Formula & Space group & Case & Method & Remark & Result \\
\hline
Pt & Fm-3m & in shear on (111) along [11-2], other stresses relaxed & DFT (r2SCAN) & this method missed its lab check; a lower, probably false magnetic state was set aside; so low a stress is rough, and there may be a later peak; run without spin, though a magnetic state lies lower at the highest stress; sensitive to the electronic smearing & ideal shear strength τ$_{max}$ (first peak of true stress vs. strain) 1.07 GPa; normalized ideal shear strength τ$_{max}$/G 0.024 \\
Ti & P6$_3$/mmc & in shear on (10-10) along [-12-10], other stresses relaxed & DFT (PBEsol) & the same calculation in r2SCAN missed its lab check; in r2SCAN the structure is unstable, or nearly so, even before it's strained; sensitive to the electronic smearing; earlier instabilities weren't tested & ideal shear strength τ$_{max}$ (first peak of true stress vs. strain) 2.86 GPa \\
GaAs & F-43m & ordered alloy with antimony at a site fraction x = 1/8 on the arsenic sublattice, neutral Ga8As7Sb cell of symmetry F-43m, in shear on (111) along [11-2], other stresses relaxed & DFT (r2SCAN) & not checked against measurements; earlier instabilities weren't tested & ideal shear strength τ$_{max}$ (first peak of true stress vs. strain) 5.74 GPa; critical engineering shear strain at the stress peak 31.5 %; relative change in theoretical shear strength compared with the undoped material -9.7 % \\
AlAs & F-43m & in shear on (111) along [11-2], other stresses relaxed & DFT (PBEsol) & the same calculation in r2SCAN missed its lab check; another distortion may set in much earlier & ideal shear strength τ$_{max}$ (first peak of true stress vs. strain) 4.74 GPa \\
Si & Fd-3m & ordered alloy with boron at a site fraction x = 1/8 on the silicon sublattice, neutral Si7B cell of symmetry P-43m, in shear on (111) along [11-2], other stresses relaxed & DFT (r2SCAN) & not checked against measurements; earlier instabilities weren't tested & ideal shear strength τ$_{max}$ (first peak of true stress vs. strain) 10.1 GPa; critical engineering shear strain at the stress peak 35 %; relative change in theoretical shear strength compared with the undoped material 6.3 % \\
MgO & Fm-3m & in shear on (111) along [11-2], other stresses relaxed & RPBE & the same calculation in r2SCAN missed its lab check; in r2SCAN an instability sets in before the peak & ideal shear strength τ$_{max}$ (first peak of true stress vs. strain) 22.5 GPa \\
LiTaO3 & R3c & LiNbO3-type structure, in shear on (0001) along [-1100], other stresses relaxed & HSE06 on r2SCAN geometries & the same calculation in r2SCAN missed its lab check; the functionals may not fail in the same way; in r2SCAN an instability sets in before the peak & estimated ideal shear strength (ISS) at the peak strain from r2SCAN 12.5 GPa \\
W & Im-3m & under a constant hydrostatic pressure of 4 GPa, in shear on (112) along [-1-11], other stresses relaxed, stress and strain counted from the hydrostatic state & RPBE & not checked against measurements & ideal shear strength τ$_{max}$ (first peak of true stress vs. strain) 17.4 GPa; critical engineering shear strain at the stress peak 17.5 % \\
Ru & P6$_3$/mmc & under a constant hydrostatic pressure of 4 GPa, in shear on (0001) along [1-100], other stresses relaxed, stress and strain counted from the hydrostatic state & DFT (r2SCAN) & not checked against measurements & ideal shear strength τ$_{max}$ (first peak of true stress vs. strain) 18.5 GPa; critical engineering shear strain at the stress peak 12.2 % \\
SiC & P6$_3$mc & 4H polytype, in shear on (10-11) along [-12-10], other stresses relaxed & DFT (PBEsol) & the same calculation in r2SCAN missed its lab check & ideal shear strength τ$_{max}$ (first peak of true stress vs. strain) 34.1 GPa \\
Au & Fm-3m & in shear on (001) along [110], other stresses relaxed & RPBE & the same calculation in r2SCAN missed its lab check; in r2SCAN an instability sets in before the peak & ideal shear strength τ$_{max}$ (first peak of true stress vs. strain) 1.55 GPa \\
Ge & Fd-3m & under a constant hydrostatic pressure of 8 GPa, in shear on (111) along [11-2], other stresses relaxed, stress and strain counted from the hydrostatic state & DFT (r2SCAN) & not checked against measurements & ideal shear strength τ$_{max}$ (first peak of true stress vs. strain) 5.71 GPa; critical engineering shear strain at the stress peak 24.5 % \\
ZnO & P63mc & wurtzite structure, in shear on (10-10) along [0001], other stresses relaxed & DFT (PBEsol) & the same calculation in r2SCAN missed its lab check; in r2SCAN an instability sets in before the peak & ideal shear strength τ$_{max}$ (first peak of true stress vs. strain) 11.1 GPa \\
Ta & Im-3m & in shear on (112) along [11-1], other stresses relaxed & RPBE & the same calculation in r2SCAN missed its lab check; the structure may change to another form before the highest stress; the functionals may not fail in the same way & ideal shear strength τ$_{max}$ (first peak of true stress vs. strain) 13.3 GPa \\
AlN & P6$_3$mc & ordered alloy with beryllium at a site fraction x = 1/8 on the aluminum sublattice, wurtzite structure, neutral Al7BeN8 cell of symmetry P3m1, in shear on (10-10) along [-12-10], other stresses relaxed & HSE06 on r2SCAN geometries & not checked against measurements; earlier instabilities weren't tested & estimated ideal shear strength (ISS) at the peak strain from r2SCAN 16.4 GPa \\
CeO2 & Fm-3m & fluorite-type structure, in shear on (111) along [11-2], other stresses relaxed & HSE06 on r2SCAN geometries & the same calculation in r2SCAN missed its lab check; in r2SCAN an instability sets in before the peak & estimated ideal shear strength (ISS) at the peak strain from r2SCAN 16.4 GPa \\